Within DFT (r2SCAN), CuKRbF₆ [P312] is found to have a n(Rb 4p) per atom summed over filled states of 6.0, a mean energy of the filled rubidium 4p states measured from the valence band edge of -7.45 eV, a n(K 3p) per atom summed over filled states of 6.0, a mean energy of the filled potassium 3p states measured from the valence band edge of -9.88 eV, a n(Cu 3d) per atom summed over filled states of 8.5 and a mean energy of the filled copper 3d states measured from the valence band edge of -4.26 eV.